Simulation summary

compound; system; theory; remark; activation barrier (from the start of the path) [eV]
bare Si(001) slab with 2×1 surface periodicity; "reaction SnCl2(g) → SnCl2* (addition to dangling bonds; the Sn atom bridges the two sites) at neighbouring atoms of two dimers in one row (bare Si and bare Si), in-plane supercell area of 2.36 nm²"; r²SCAN+rVV10; "this method missed its lab check on barriers; no saddle was found"; 0.00